Compound; Space group; Functional; Result
cubic ZrNCl; P2₁3, no. 198; G0W0 with the Bethe-Salpeter equation (from r²SCAN); "lowest direct excitonic transition energy from G₀W₀ and the Bethe–Salpeter equation 3.72 eV; calculated electron–hole binding energy counted in the optical gap E_opt 0.39 eV"
orthorhombic Na₄P₂Se₆; Cmce, no. 64; G0W0 with the Wannier-Mott model (from r²SCAN); lowest direct excitonic transition energy from G₀W₀ and the Bethe–Salpeter equation 3.67 eV
triclinic BaB₂O₄; P-1, no. 2; G0W0 with the Bethe-Salpeter equation (from r²SCAN); "lowest direct excitonic transition energy from G₀W₀ and the Bethe–Salpeter equation 6.90 eV; calculated electron–hole binding energy counted in the optical gap E_opt 1.16 eV"
phase A (Mg₇Si₂O₈(OH)₆); -; G0W0 with the Bethe-Salpeter equation (from r²SCAN); "lowest direct excitonic transition energy from G₀W₀ and the Bethe–Salpeter equation 7.64 eV; calculated electron–hole binding energy counted in the optical gap E_opt 0.85 eV"
2H-ZnSe; -; G0W0 with the Wannier-Mott model (from r²SCAN); lowest direct excitonic transition energy from G₀W₀ and the Bethe–Salpeter equation 2.74 eV
triclinic Ga₅Al₇O₁₈; P1, no. 1; G0W0 with the Wannier-Mott model (from r²SCAN); lowest direct excitonic transition energy from G₀W₀ and the Bethe–Salpeter equation 7.18 eV
rock-salt BaSe; -; G0W0 with the Bethe-Salpeter equation (from r²SCAN); "lowest direct excitonic transition energy from G₀W₀ and the Bethe–Salpeter equation 3.56 eV; calculated electron–hole binding energy counted in the optical gap E_opt 0.24 eV"
rhombohedral Cs₂KBP₂; R-3m, no. 166; G0W0 with the Bethe-Salpeter equation (from r²SCAN); "lowest direct excitonic transition energy from G₀W₀ and the Bethe–Salpeter equation 2.72 eV; calculated electron–hole binding energy counted in the optical gap E_opt 0.52 eV"
rhombohedral Rb₂Ti₂O₅; R32, no. 155; G0W0 with the Bethe-Salpeter equation (from r²SCAN); lowest direct excitonic transition energy from G₀W₀ and the Bethe–Salpeter equation 4.78 eV
triclinic Lu₂NbO₅(OH); P-1, no. 2; G0W0 with the Bethe-Salpeter equation (from r²SCAN); "lowest direct excitonic transition energy from G₀W₀ and the Bethe–Salpeter equation 4.61 eV; calculated electron–hole binding energy counted in the optical gap E_opt 1.02 eV"
Na2LiPO4; Pc; G0W0 with the Bethe-Salpeter equation (from r²SCAN); "lowest direct excitonic transition energy from G₀W₀ and the Bethe–Salpeter equation 7.28 eV; calculated electron–hole binding energy counted in the optical gap E_opt 1.22 eV"
trigonal SrAs₂O₆; P-31m, no. 162; G0W0 with the Bethe-Salpeter equation (from r²SCAN); "lowest direct excitonic transition energy from G₀W₀ and the Bethe–Salpeter equation 6.01 eV; calculated electron–hole binding energy counted in the optical gap E_opt 0.85 eV"